Simulation summary

Q: What does r2SCAN ΔSCF on r2SCAN+rVV10 geometries give for an O atom (in a molecule with no bond to the surface; bonded to H and C; accepting an H bond from N, donating an H bond to N) of intact adsorbed BuOH on NH₂- and NH-covered beta-phase Si₃N₄(0001) (6.0 and 6.0 per nm², respectively) (coverage = 0.67/nm2) (remark: its lab check passed, but had no case like this)?
A: The core-level O 1s binding energy (from the vacuum level of the adsorbate-free surface, calibrated to one measured line) is 536.12 eV.